Simulation summary

- Rb$_{3}$SeO$_{4}$F (I4/mcm, tetragonal), on the lattice of K3SeO4F: CAM-B3LYP calculated lowest direct bandgap 9.755 eV
- cesium tetrafluoroarsenate(III) (C2, monoclinic): HSE06 calculated lowest direct bandgap 6.265 eV
- ordered SnS$_{0.5}$Se$_{1.5}$ (Cm, monoclinic): QSGW calculated lowest direct bandgap 3.328 eV
- TeSe$_{3}$O (P1, triclinic): B3PW91 calculated lowest direct bandgap 2.362 eV
- CuBi2S3F (P21/m): EV93 calculated lowest direct bandgap 0.358 eV
- Tl4CdHgSi2Te8 (P-42m): vdW-DF-cx calculated lowest direct bandgap 0.792 eV
- antifluorite beryllium carbide: WC calculated lowest direct bandgap 4.096 eV
- SnZnNa$_{2}$S$_{4}$ (I$\bar{4}$2m, tetragonal): HSE06 calculated lowest direct bandgap 2.638 eV, median energy of optical excitations 7.344 eV [lab value: SnZnNa2S4 (tetragonal, I-4): band gap 3.1 eV]
- HgRb$_{2}$Cs$_{2}$Sb$_{2}$ (R$\bar{3}$m, rhombohedral), on the lattice of Cs2K2HgSb2: PBEsol calculated lowest direct bandgap 0.978 eV
- CH$_{3}$N$_{3}$O$_{2}$Se (P$\bar{1}$, triclinic), +1.6% biaxial strain in the (010) plane, other dimensions held: HSE06+D3 calculated lowest direct bandgap 5.185 eV
- Ta3NbSn2Se12 (P1): HSE12s calculated lowest direct bandgap 1.138 eV
- Ba2InSnAs (P21/m): HSE06 calculated lowest direct bandgap 0.332 eV